Computed values

We ran MACE-MPA-0 (machine-learned potential) on rhombohedral BaTiO3 (+3% biaxial strain in the (0001) plane, other dimensions held) and found that its energy relative to the unstrained structure is 19.61 meV/atom and its ⟨σ∥⟩ (tension positive) is 7.063 GPa. We ran MACE-MPA-0 (machine-learned potential) on KIn2CSb (P4mm, tetragonal) (+1.5% biaxial strain in the (001) plane) and found that its energy relative to the unstrained structure is 2.122 meV/atom and its ⟨σ∥⟩ (tension positive) is 0.774 GPa. We ran GGA-PBE on ordered Mg0.75Zn0.25O (R-3m, rhombohedral) (-1% uniaxial strain along [11-20]) and found that its energy relative to the unstrained structure is 0.800 meV/atom and its stress along the uniaxial loading direction (positive for tension) is -2.625 GPa. We ran GGA-PBE on Pb2ZrTiO6 (Pmm2, orthorhombic) (+1.2% biaxial strain in the (010) plane) and found that its energy relative to the unstrained structure is 1.558 meV/atom and its ⟨σ∥⟩ (tension positive) is 1.559 GPa.